Relaxed structures from a DFT study of interstitial H in amorphous Ga-Sn-Zn oxide (Ga:Sn:Zn = 1:2:4)

They can include metastable forms and reference structures, such as a clean host or a free molecule. Learned potentials proposed many of the starting structures, and made any amorphous part.

A periodic cell (Ga10O95Sn20Zn40), relaxed in r2SCAN:
165
Lattice="12.6784 0 0 0 12.6784 0 0 0 12.6784" pbc="T T T"
Sn 7.199 7.134 0.024
O 0.832 12.321 0.008
O 8.912 10.31 0.087
O 6.066 1.622 0.223
O 2.754 9.104 0.213
O 12.434 9.594 0.206
O 8.63 5.647 0.386
O 5.555 6.025 0.44
Zn 2.704 0.486 0.574
O 8.393 0.442 0.839
Zn 11.658 12.499 0.772
Zn 3.093 3.628 0.942
O 10.618 7.661 0.904
Zn 5.062 11.003 0.857
O 10.228 2.669 1.039
Sn 12.351 3.029 1.173
O 0.887 6.603 1.158
Zn 8.691 3.956 1.387
Zn 8.839 11.369 1.645
O 7.806 7.872 1.847
Sn 12.404 8.227 1.768
O 1.425 3.749 1.889
Sn 6.902 1.165 2.053
O 12.388 1.246 2.101
O 11.617 4.585 2.128
Zn 9.389 6.711 2.132
O 6.036 12.069 2.133
Ga 4.892 6.052 2.151
Zn 3.014 9.042 2.218
O 7.197 3.174 2.314
O 4.248 4.336 2.292
O 10.65 11.961 2.332
O 2.686 0.386 2.491
O 4.061 10.568 2.553
O 4.145 7.578 2.712
Zn 10.198 1.183 2.807
O 1.209 8.964 2.848
Sn 0.667 5.356 2.917
O 11.071 9.208 3.087
O 5.164 1.577 3.221
Ga 5.498 3.368 3.156
Ga 1.036 0.614 3.264
O 9.062 5.156 3.278
O 11.896 6.854 3.28
O 8.266 10.548 3.295
O 6.235 6.065 3.449
Ga 7.75 8.803 3.413
Sn 4.462 12.3 3.464
O 8.174 0.801 3.698
Zn 10.692 4.299 3.904
O 2.159 6.025 4.038
Sn 11.319 10.913 4.02
O 0.46 11.718 4.156
O 10.465 2.388 4.307
Zn 5.044 7.473 4.418
Zn 1.608 7.832 4.393
O 1.052 1.823 4.59
Sn 7.559 5.158 4.628
O 8.982 7.884 4.58
O 12.498 4.551 4.685
O 6.072 3.759 4.827
Sn 11.022 7.79 4.844
O 6.46 8.71 4.751
Sn 7.918 11.716 4.932
O 5.94 11.924 4.921
O 10.029 12.037 5.04
Zn 8.727 2.037 5.198
O 3.37 12.473 5.222
Zn 12.123 2.392 5.446
Zn 1.956 11.087 5.368
Zn 2.662 1.668 5.544
O 2.234 9.214 5.508
Zn 2.916 5.328 5.684
O 11.341 9.623 5.683
O 0.16 7.374 5.847
O 8.504 3.824 5.91
O 10.537 6.12 6.025
O 3.262 3.464 6.117
O 4.223 6.808 6.06
Zn 5.12 2.965 6.256
O 7.332 6.267 6.268
O 8.278 10.241 6.279
Sn 7.697 8.322 6.356
Sn 12.434 5.445 6.544
O 8.369 0.599 6.617
Zn 4.962 11.827 6.566
Zn 3.59 8.512 6.706
O 11.654 0.897 6.832
Ga 10.133 12.555 6.83
Zn 0.717 8.978 6.979
O 12.383 3.462 7.117
O 1.673 5.444 7.307
O 2.079 1.421 7.444
O 5.154 1.37 7.386
O 4.236 10.193 7.431
O 1.405 11.002 7.373
Ga 7.725 4.163 7.535
Zn 5.509 6.398 7.495
Zn 10.361 9.527 7.459
Zn 0.687 0.069 7.585
O 5.829 4.389 7.552
Zn 1.715 3.415 7.66
Zn 9.761 6.229 7.885
O 6.356 8.13 7.94
O 9.095 8.064 7.878
O 6.314 11.716 7.997
O 10.314 11.341 8.142
O 2.321 8.386 8.299
O 12.078 9.109 8.411
Sn 7 0.784 8.475
Ga 3.604 1.144 8.451
Zn 11.807 1.984 8.471
O 11.613 5.857 8.517
O 7.624 2.652 8.603
Zn 5.901 9.957 8.7
Sn 2.749 10.363 8.849
O 8.405 5.226 8.882
Zn 2.309 6.52 8.929
Ga 4.806 3.954 9.001
O 4.128 5.687 9.151
O 3.378 12.273 9.345
O 12.577 0.25 9.362
Zn 12.104 10.91 9.416
O 3.619 2.683 9.481
O 0.999 3.418 9.534
Zn 12.261 7.642 9.563
Zn 7.718 7.854 9.56
O 10.846 3.029 9.721
Zn 9.124 11.13 9.693
O 7.55 9.888 9.876
O 8.363 0.208 9.973
Sn 12.203 4.631 10.021
Zn 7.744 3.901 10.226
O 4.356 9.915 10.182
O 5.831 0.969 10.272
O 1.285 10.359 10.287
O 0.867 6.233 10.367
O 5.725 3.992 10.67
O 10.675 10.459 10.652
O 6.475 6.741 10.786
Zn 4.721 11.936 10.769
Zn 2.146 3.148 11.033
O 11.008 7.473 10.967
Zn 0.134 0.755 11.138
Sn 4.743 5.761 11.197
O 3.457 7.276 11.256
Zn 4.912 2.295 11.489
O 8.369 2.657 11.549
O 8.493 8.148 11.546
Sn 10.35 2.498 11.623
Sn 7.413 0.692 11.706
Ga 4.212 8.866 11.697
Ga 7.373 9.958 11.728
O 10.933 0.625 11.842
O 11.199 4.503 11.782
O 6.386 11.549 11.942
O 0.27 2.547 12.017
O 3.063 4.773 11.952
Sn 10.384 9.078 12.008
Zn 1.822 6.421 12.146
Zn 10.355 6.15 12.203
Sn 1.554 10.527 12.233
O 3.177 2.116 12.364
O 3.488 11.613 12.35
O 5.902 8.962 12.542

A periodic cell (Ga10HO95Sn20Zn40, charge +1), relaxed in r2SCAN:
166
Lattice="12.6784 0 0 0 12.6784 0 0 0 12.6784" pbc="T T T"
O 8.983 10.412 0.049
O 0.736 12.326 0.016
O 6.016 1.646 0.295
O 8.681 5.659 0.33
O 2.897 9.176 0.28
O 12.536 9.618 0.339
O 5.672 5.972 0.398
Zn 5.079 11.759 0.503
Zn 2.506 0.606 0.616
Zn 11.572 12.483 0.773
Zn 3.094 3.696 0.903
O 8.276 0.548 0.998
O 10.257 2.684 0.992
Zn 8.538 3.818 0.963
O 10.691 7.695 0.956
Sn 12.333 3.087 1.159
O 0.973 6.638 1.191
Zn 8.722 11.421 1.649
O 7.855 7.822 1.824
Sn 12.502 8.245 1.841
O 1.429 3.742 1.882
O 12.308 1.29 2.046
O 11.643 4.654 2.122
Ga 5.029 5.967 2.109
Zn 9.438 6.64 2.08
Sn 6.759 1.37 2.225
Zn 3.259 9.007 2.168
O 5.819 12.143 2.169
O 4.208 4.341 2.291
O 10.513 12.016 2.344
O 2.531 0.389 2.529
O 7.539 3.243 2.47
Zn 10.082 1.315 2.585
O 4.291 7.527 2.641
Sn 0.709 5.366 2.935
O 1.38 8.918 2.95
O 11.152 9.22 3.124
O 4.936 1.643 3.168
Ga 0.88 0.699 3.267
O 12.037 6.905 3.346
O 8.205 10.531 3.3
O 3.591 10.552 3.272
O 9.217 5.365 3.449
Ga 7.771 8.754 3.362
O 6.215 5.961 3.505
Sn 4.337 12.359 3.582
Ga 4.593 3.342 3.736
O 7.961 0.733 3.812
Zn 10.701 4.248 3.851
O 2.234 6.009 4.04
Zn 1.821 10.618 4.01
Sn 11.125 10.951 4.022
O 0.272 11.736 3.975
O 10.399 2.337 4.221
Sn 7.555 4.783 4.343
Zn 5.04 7.392 4.41
O 0.89 1.855 4.628
Zn 1.753 7.779 4.564
O 9.058 8.043 4.625
O 12.503 4.569 4.688
O 6.485 8.609 4.675
O 6.118 3.459 4.767
Sn 11.093 7.824 4.875
Sn 7.772 11.644 4.955
O 5.838 11.907 5.022
O 9.836 11.964 5.136
Zn 8.698 1.921 5.182
O 3.377 0.003 5.321
O 3.536 3.425 5.308
Zn 2.545 1.699 5.488
Zn 11.954 2.379 5.474
O 2.072 9.442 5.579
Zn 2.943 5.302 5.697
O 11.276 9.659 5.725
O 8.54 3.71 5.836
O 0.273 7.391 5.901
O 7.352 6.041 6.145
O 10.599 6.225 6.094
O 4.197 6.822 6.068
H 2.829 9.857 6.08
Sn 7.725 8.101 6.223
Zn 5.222 2.829 6.299
O 7.938 10.189 6.436
Sn 12.454 5.453 6.536
Zn 4.779 11.94 6.637
O 8.291 0.542 6.759
O 11.56 0.877 6.827
Ga 10.064 12.499 6.907
O 12.248 3.475 7.133
Zn 0.736 9.06 7.051
O 1.744 5.257 7.277
Zn 5.622 6.242 7.304
Zn 4.172 8.411 7.263
O 3.94 10.312 7.257
O 2.067 1.559 7.421
Ga 7.771 4.264 7.407
Zn 0.691 0.108 7.535
O 5.144 1.376 7.48
O 5.801 4.301 7.518
Zn 10.352 9.454 7.55
O 6.219 8.167 7.707
Zn 1.478 3.364 7.791
O 1.126 10.964 7.821
Zn 9.848 6.254 7.944
O 8.998 8.028 7.876
Zn 6.888 10.132 8.145
O 10.28 11.272 8.189
O 2.458 8.344 8.323
O 6.087 11.831 8.331
O 12.04 8.97 8.414
Sn 7.073 0.886 8.51
Ga 3.547 1.188 8.487
Zn 11.647 1.975 8.483
O 11.691 5.878 8.534
O 7.692 2.757 8.558
O 8.408 5.289 8.819
Zn 2.367 6.487 8.933
Sn 2.753 10.379 8.941
Ga 4.862 3.957 9.044
O 4.182 5.692 9.156
O 12.525 0.371 9.313
Zn 12.301 10.823 9.327
O 3.372 12.325 9.372
O 3.6 2.738 9.482
O 0.945 3.431 9.637
Zn 7.837 7.847 9.607
O 10.775 3.123 9.721
Zn 12.403 7.645 9.65
O 7.833 9.934 9.833
O 8.436 0.33 10.029
Zn 9.446 11.38 9.965
Sn 12.192 4.686 10.07
Zn 7.815 3.945 10.175
O 4.353 9.974 10.208
Zn 5.15 11.816 10.193
O 5.941 1.12 10.309
O 0.955 6.232 10.384
O 1.34 10.229 10.421
O 5.769 4.002 10.692
O 6.591 6.729 10.727
O 10.953 10.515 10.749
Zn 2.203 3.207 11.001
O 11.115 7.513 11.023
Zn 0.038 0.618 11.126
Sn 4.818 5.802 11.176
O 3.558 7.325 11.314
Zn 4.88 2.297 11.518
Sn 10.46 2.477 11.607
O 8.605 8.189 11.556
O 8.421 2.8 11.656
Ga 4.308 8.941 11.71
Ga 7.466 9.983 11.668
O 10.762 0.527 11.81
Sn 7.471 0.828 11.778
O 11.259 4.551 11.833
O 6.493 11.626 11.809
O 3.117 4.814 11.929
O 0.045 2.457 11.994
Sn 10.489 9.12 12.061
Zn 1.914 6.476 12.171
Zn 10.441 6.201 12.251
Sn 1.621 10.566 12.328
O 3.116 2.163 12.359
O 6.05 8.937 12.429
O 3.363 11.754 12.438
Sn 7.269 7.16 12.655

A periodic cell (Ga10HO95Sn20Zn40, charge +1), relaxed in HSE06:
166
Lattice="12.6784 0 0 0 12.6784 0 0 0 12.6784" pbc="T T T"
O 8.985 10.373 0.04
O 0.723 12.323 0.018
O 5.931 1.449 0.251
O 8.668 5.652 0.331
O 2.914 9.218 0.282
O 12.553 9.605 0.329
O 5.669 5.988 0.415
Zn 5.089 11.923 0.441
Zn 2.477 0.622 0.621
Zn 11.57 12.516 0.784
O 8.252 0.5 0.945
Zn 3.081 3.704 0.931
Zn 8.507 3.795 0.939
O 10.255 2.676 1.002
O 10.683 7.707 0.958
Sn 12.313 3.079 1.192
O 0.949 6.646 1.195
Zn 8.747 11.404 1.627
O 7.825 7.79 1.835
Sn 12.493 8.253 1.836
O 1.398 3.766 1.88
O 12.316 1.296 2.074
O 11.626 4.657 2.124
Ga 5.03 5.973 2.126
Zn 9.414 6.616 2.07
Sn 6.752 1.307 2.183
Zn 3.268 9.025 2.173
O 5.799 12.118 2.171
O 7.443 3.157 2.329
O 4.226 4.34 2.299
O 10.512 12.027 2.353
O 2.534 0.407 2.539
Zn 10.043 1.314 2.625
O 4.285 7.528 2.654
Sn 0.684 5.378 2.929
O 1.37 8.917 2.941
O 11.161 9.234 3.119
O 4.968 1.629 3.175
Ga 0.89 0.7 3.29
O 12.024 6.919 3.344
O 8.207 10.528 3.286
O 3.574 10.568 3.291
O 9.158 5.322 3.44
Ga 7.778 8.756 3.352
O 6.161 5.923 3.569
Sn 4.336 12.362 3.578
Ga 4.722 3.348 3.713
O 7.985 0.73 3.783
Zn 10.683 4.257 3.857
O 2.2 6.008 4.037
Zn 1.806 10.604 4.02
Sn 11.126 10.954 4.017
O 0.264 11.737 3.98
O 10.377 2.354 4.245
Zn 5.036 7.414 4.423
Sn 7.562 4.907 4.493
Zn 1.715 7.778 4.55
O 9.059 8.037 4.616
O 0.9 1.846 4.655
O 12.488 4.581 4.68
O 6.499 8.614 4.666
O 6.241 3.431 4.767
Sn 11.092 7.827 4.872
Sn 7.78 11.653 4.918
O 5.857 11.908 5.001
O 9.832 11.95 5.129
Zn 8.647 1.968 5.171
O 3.413 0.037 5.318
O 3.629 3.444 5.276
Zn 2.585 1.742 5.472
Zn 11.95 2.369 5.482
O 2.071 9.428 5.583
Zn 2.953 5.296 5.672
O 11.261 9.652 5.703
O 8.564 3.756 5.907
O 0.254 7.387 5.902
O 10.605 6.227 6.078
O 4.213 6.815 6.087
H 2.823 9.843 6.081
O 7.368 6.119 6.167
Sn 7.733 8.16 6.218
Zn 5.266 2.866 6.298
O 7.93 10.219 6.411
Sn 12.451 5.449 6.524
Zn 4.787 11.914 6.609
O 8.294 0.576 6.755
O 11.553 0.871 6.833
Ga 10.052 12.505 6.892
O 12.242 3.484 7.131
Zn 0.766 9.039 7.074
O 1.736 5.25 7.252
Zn 5.654 6.256 7.311
Zn 4.172 8.409 7.278
O 3.928 10.304 7.252
O 2.096 1.578 7.411
Zn 0.719 0.116 7.548
O 5.18 1.414 7.489
Ga 7.812 4.199 7.503
Zn 10.383 9.46 7.544
O 5.85 4.317 7.554
O 6.232 8.188 7.7
Zn 1.456 3.362 7.803
O 1.137 10.963 7.829
Zn 9.841 6.262 7.919
O 9.005 8.043 7.853
Zn 6.908 10.14 8.146
O 10.264 11.276 8.167
O 2.459 8.343 8.337
O 6.094 11.832 8.297
O 12.055 8.969 8.418
Sn 7.073 0.876 8.501
Ga 3.577 1.203 8.471
Zn 11.633 1.949 8.487
O 11.684 5.861 8.525
O 7.705 2.729 8.627
O 8.433 5.283 8.854
Zn 2.363 6.474 8.928
Sn 2.756 10.387 8.937
Ga 4.879 3.969 9.064
O 4.18 5.686 9.187
O 12.545 0.368 9.318
Zn 12.321 10.817 9.341
O 3.395 12.326 9.326
O 3.622 2.743 9.483
Zn 12.382 7.625 9.647
Zn 7.84 7.837 9.614
O 10.784 3.094 9.733
O 0.943 3.436 9.654
O 7.839 9.905 9.831
Zn 9.447 11.352 9.944
O 8.421 0.295 10.007
Sn 12.173 4.669 10.055
Zn 7.792 3.954 10.233
O 4.337 9.972 10.205
Zn 5.16 11.799 10.156
O 5.95 1.107 10.283
O 0.94 6.212 10.375
O 1.363 10.255 10.427
O 5.755 4.002 10.724
O 6.591 6.695 10.738
O 10.95 10.499 10.748
Zn 2.235 3.251 10.994
O 11.114 7.522 11.03
Zn 0.021 0.635 11.134
Sn 4.811 5.808 11.202
O 3.564 7.33 11.343
Zn 4.865 2.265 11.503
Sn 10.461 2.485 11.623
O 8.607 8.161 11.557
Sn 7.47 0.788 11.741
O 8.416 2.755 11.66
Ga 4.309 8.951 11.714
Ga 7.465 9.962 11.663
O 10.758 0.543 11.814
O 11.212 4.561 11.788
O 6.497 11.596 11.763
O 12.676 2.478 12.025
O 3.12 4.831 11.951
Sn 10.493 9.114 12.058
Zn 10.421 6.211 12.243
Zn 1.897 6.477 12.166
Sn 1.63 10.585 12.326
O 3.101 2.187 12.369
O 6.06 8.908 12.402
O 3.341 11.788 12.435
Sn 7.266 7.151 12.651

A periodic cell (Ga10HO95Sn20Zn40, charge +1), relaxed in r2SCAN:
166
Lattice="12.6784 0 0 0 12.6784 0 0 0 12.6784" pbc="T T T"
Sn 7.164 7.148 0.018
O 2.863 9.638 0.121
O 8.947 10.3 0.119
O 12.276 9.471 0.223
O 6.22 1.887 0.33
O 8.579 5.622 0.294
O 5.571 5.976 0.45
Zn 2.685 0.494 0.608
Zn 11.596 12.539 0.779
Zn 3.09 3.643 0.927
Zn 8.507 3.741 0.895
O 10.583 7.58 0.904
O 8.408 0.581 1.036
O 10.335 2.579 0.979
Zn 5.478 11.017 0.953
O 0.841 6.553 1.14
Sn 12.377 2.955 1.215
Zn 8.778 11.418 1.651
O 7.775 7.816 1.842
Sn 12.356 8.134 1.814
O 1.442 3.684 1.915
O 12.51 1.137 2.013
O 11.629 4.548 2.112
Zn 9.326 6.585 2.052
Ga 4.907 5.996 2.159
Zn 3.083 9.123 2.167
O 6.11 12.276 2.23
Sn 6.83 1.456 2.264
O 4.186 4.321 2.315
O 10.608 11.971 2.357
O 2.646 0.193 2.494
O 7.644 3.277 2.518
O 4.314 10.503 2.529
O 4.124 7.558 2.625
Zn 9.939 1.228 2.671
O 1.258 8.941 2.711
Sn 0.662 5.296 2.921
O 11.071 9.165 3.094
O 4.951 1.623 3.219
Ga 1.012 0.502 3.279
O 11.973 6.829 3.343
O 8.197 10.515 3.262
Ga 7.746 8.75 3.404
O 9.197 5.406 3.497
O 6.167 6.027 3.501
Sn 4.461 12.265 3.473
O 8.085 0.786 3.844
Ga 4.588 3.325 3.758
Zn 10.638 4.213 3.823
O 2.155 6.014 3.996
Sn 11.25 10.892 4.021
O 10.44 2.317 4.238
O 0.409 11.642 4.18
Zn 1.609 7.837 4.316
Sn 7.521 4.911 4.43
Zn 5.006 7.488 4.352
O 1.008 1.731 4.592
O 12.486 4.471 4.669
O 8.995 8.013 4.658
O 6.446 8.667 4.732
O 6.109 3.527 4.778
Sn 11.009 7.749 4.864
Sn 7.851 11.642 4.915
O 5.892 11.934 4.987
O 9.935 11.95 5.089
O 3.344 12.436 5.219
Zn 8.733 1.996 5.262
O 3.522 3.394 5.322
Zn 12.071 2.357 5.392
Zn 1.927 11.077 5.377
Zn 2.654 1.606 5.482
O 2.196 9.203 5.481
Zn 2.903 5.311 5.628
O 11.331 9.592 5.686
O 8.489 3.778 5.9
O 0.202 7.32 5.855
O 4.165 6.817 6.005
O 10.552 6.124 6.059
O 7.31 6.118 6.191
Zn 5.239 2.9 6.34
Sn 7.696 8.243 6.316
O 8.092 10.245 6.362
Sn 12.429 5.399 6.496
Zn 3.592 8.543 6.662
Zn 4.999 11.897 6.664
O 8.371 0.618 6.781
O 11.627 0.857 6.8
Ga 10.095 12.517 6.849
Zn 0.718 8.953 6.952
O 12.306 3.429 7.113
O 1.736 5.26 7.245
O 5.136 1.355 7.417
O 2.137 1.539 7.397
Ga 7.663 4.359 7.442
Zn 5.506 6.408 7.354
Zn 10.317 9.502 7.442
O 4.277 10.204 7.415
O 1.438 11.049 7.381
Zn 0.716 0.129 7.543
O 5.701 4.426 7.539
Zn 1.537 3.354 7.774
Zn 9.79 6.233 7.896
O 9.076 8.044 7.861
O 6.352 8.091 7.905
O 10.298 11.307 8.165
O 2.349 8.392 8.275
O 6.166 11.843 8.302
Zn 11.655 1.944 8.424
O 12.062 9.091 8.355
Ga 3.607 1.175 8.494
O 11.652 5.856 8.484
Sn 7.097 0.869 8.557
O 7.534 2.802 8.575
Zn 6 9.942 8.62
Sn 2.794 10.389 8.826
O 8.345 5.336 8.881
Zn 2.29 6.511 8.86
Ga 4.813 4.021 9.081
O 4.061 5.727 9.246
O 12.566 0.267 9.302
Zn 12.06 10.912 9.291
O 3.352 12.314 9.396
O 3.612 2.729 9.482
Zn 12.236 7.655 9.535
Zn 7.71 7.824 9.524
O 0.968 3.421 9.617
O 10.817 3.052 9.687
O 7.623 9.905 9.842
Zn 9.185 11.22 9.788
Sn 12.189 4.667 10.01
O 8.46 0.336 10.063
Zn 7.789 3.929 10.2
O 4.396 9.983 10.175
O 1.224 10.306 10.171
O 0.878 6.265 10.323
O 5.937 1.098 10.395
Zn 4.954 11.995 10.625
O 5.735 4.075 10.723
O 10.74 10.422 10.675
O 6.344 6.912 10.807
O 10.983 7.434 10.937
Zn 2.177 3.126 11.032
Zn 0.152 0.664 11.102
Sn 4.683 5.826 11.245
O 3.418 7.359 11.516
O 8.464 8.149 11.532
Zn 4.965 2.362 11.604
Sn 10.513 2.452 11.592
O 8.493 2.804 11.643
Ga 4.27 8.94 11.679
Ga 7.447 9.973 11.687
O 10.915 0.509 11.777
Sn 7.51 0.804 11.848
O 11.247 4.505 11.768
O 0.167 2.458 12.008
O 3.023 4.779 11.953
Sn 10.331 9.017 11.998
O 6.605 11.627 11.965
Zn 1.748 6.354 12.139
Sn 1.164 10.343 12.104
Zn 10.346 6.105 12.19
O 3.178 2.118 12.376
O 4 11.958 12.457
O 5.928 9.09 12.577
H 3.504 11.117 12.554
O 0.901 12.225 12.604

A periodic cell (Ga10HO95Sn20Zn40, charge +1), relaxed in HSE06:
166
Lattice="12.6784 0 0 0 12.6784 0 0 0 12.6784" pbc="T T T"
Sn 7.164 7.143 0.012
O 2.851 9.642 0.104
O 8.949 10.282 0.11
O 12.287 9.447 0.203
O 6.224 1.853 0.312
O 8.57 5.619 0.291
O 5.574 5.99 0.454
Zn 2.682 0.496 0.606
Zn 11.604 12.567 0.789
Zn 3.081 3.648 0.945
Zn 8.493 3.721 0.873
O 10.575 7.592 0.907
O 8.402 0.558 1.014
O 10.354 2.569 0.983
Zn 5.461 11.019 0.953
O 0.814 6.554 1.143
Sn 12.376 2.955 1.231
Zn 8.815 11.41 1.635
O 7.758 7.8 1.839
Sn 12.346 8.138 1.811
O 1.424 3.71 1.914
O 12.542 1.146 2.013
Zn 9.306 6.567 2.045
O 11.622 4.541 2.118
Sn 6.835 1.428 2.239
Ga 4.917 5.996 2.163
Zn 3.085 9.114 2.157
O 6.1 12.271 2.23
O 4.204 4.32 2.32
O 10.618 11.989 2.37
O 2.66 0.23 2.502
O 7.657 3.213 2.479
O 4.282 10.528 2.525
O 4.126 7.551 2.629
Zn 9.914 1.24 2.69
O 1.254 8.926 2.694
Sn 0.639 5.309 2.92
O 11.091 9.185 3.092
O 4.984 1.622 3.226
O 8.192 10.507 3.235
Ga 1.024 0.504 3.289
O 11.952 6.84 3.338
Ga 7.758 8.743 3.392
O 9.162 5.388 3.501
O 6.159 6.013 3.518
Sn 4.462 12.276 3.469
O 8.083 0.772 3.842
Ga 4.644 3.329 3.751
Zn 10.626 4.217 3.827
O 2.124 6.015 3.992
Sn 11.259 10.899 4.023
O 0.411 11.639 4.172
O 10.425 2.325 4.256
Zn 5.016 7.493 4.349
Zn 1.588 7.843 4.312
Sn 7.523 4.969 4.5
O 1.003 1.721 4.609
O 12.474 4.486 4.668
O 9.009 8.023 4.651
O 6.465 8.665 4.719
O 6.152 3.54 4.783
Sn 11.014 7.755 4.864
Sn 7.846 11.632 4.868
O 5.896 11.924 4.964
O 9.928 11.934 5.085
O 3.349 12.442 5.203
Zn 8.714 2.003 5.268
O 3.559 3.398 5.303
Zn 12.061 2.348 5.401
Zn 1.937 11.075 5.382
Zn 2.662 1.622 5.478
O 2.192 9.197 5.485
Zn 2.897 5.313 5.613
O 11.329 9.588 5.672
O 8.483 3.794 5.934
O 0.188 7.318 5.854
O 4.17 6.82 6.004
O 10.559 6.134 6.052
O 7.325 6.172 6.189
Zn 5.25 2.919 6.342
Sn 7.709 8.281 6.306
O 8.077 10.269 6.326
Sn 12.422 5.4 6.49
Zn 5.014 11.887 6.646
Zn 3.581 8.541 6.674
O 8.386 0.65 6.81
O 11.613 0.846 6.808
Ga 10.079 12.505 6.844
Zn 0.732 8.941 6.961
O 12.296 3.437 7.112
O 1.722 5.261 7.229
Zn 5.558 6.412 7.3
O 5.15 1.366 7.417
O 2.151 1.553 7.396
Zn 10.353 9.494 7.445
O 4.267 10.208 7.418
O 1.445 11.058 7.385
Ga 7.682 4.292 7.499
Zn 0.727 0.142 7.555
O 5.731 4.433 7.559
Zn 1.515 3.358 7.782
O 9.08 8.057 7.838
Zn 9.778 6.237 7.879
O 6.369 8.109 7.889
O 10.292 11.298 8.158
O 2.351 8.399 8.287
O 6.182 11.84 8.272
Zn 11.634 1.929 8.424
O 12.079 9.087 8.363
Ga 3.623 1.184 8.486
O 11.647 5.843 8.481
Sn 7.098 0.85 8.563
O 7.521 2.774 8.62
Zn 5.984 9.948 8.624
Sn 2.792 10.398 8.82
O 8.365 5.308 8.886
Zn 2.288 6.506 8.867
Ga 4.825 4.035 9.095
O 12.569 0.267 9.306
O 4.045 5.712 9.282
Zn 12.059 10.911 9.299
O 3.362 12.317 9.373
O 3.633 2.733 9.479
Zn 12.221 7.64 9.539
Zn 7.696 7.847 9.521
O 0.972 3.436 9.631
O 10.832 3.038 9.702
Zn 9.185 11.206 9.783
O 7.611 9.902 9.854
Sn 12.18 4.658 10.001
O 8.441 0.314 10.068
Zn 7.783 3.923 10.234
O 4.381 9.985 10.172
O 1.24 10.322 10.178
O 0.863 6.254 10.324
O 5.936 1.077 10.389
Zn 4.936 11.994 10.635
O 5.733 4.083 10.739
O 10.737 10.41 10.68
O 6.342 6.899 10.815
O 10.964 7.443 10.936
Zn 2.214 3.159 11.02
Zn 0.142 0.669 11.109
Sn 4.682 5.83 11.258
O 3.425 7.358 11.527
O 8.456 8.145 11.538
Zn 4.969 2.35 11.601
Sn 10.532 2.458 11.607
O 8.513 2.78 11.647
O 11.229 4.515 11.741
Ga 4.262 8.942 11.671
Ga 7.438 9.966 11.695
O 10.915 0.519 11.783
Sn 7.508 0.783 11.84
O 0.132 2.47 12.024
O 3.033 4.79 11.973
Sn 10.325 9.012 11.996
O 6.601 11.618 11.969
Zn 1.742 6.354 12.142
Sn 1.158 10.341 12.1
Zn 10.339 6.112 12.188
O 3.175 2.13 12.38
O 3.984 11.949 12.455
O 5.919 9.083 12.567
H 3.49 11.112 12.551
O 0.901 12.212 12.598
